Task: estimate the HISS result for interstitial H near the a-HfO<sub>2</sub>/a-Al<sub>2</sub>O<sub>3</sub> interface (1.9 Å into the amorphous Al2O3 from interface 1, bonded to 1 O at charge +1, bonded to 2 Al at charge -1) (remark: one site in one model; shallow levels aren't counted).
Answer: stable defect charge at E<sub>F</sub> − E<sub>V</sub> = 0, with E<sub>V</sub> that of a-HfO<sub>2</sub> 1 e and stable charge state at the CBM of amorphous HfO<sub>2</sub> -1 e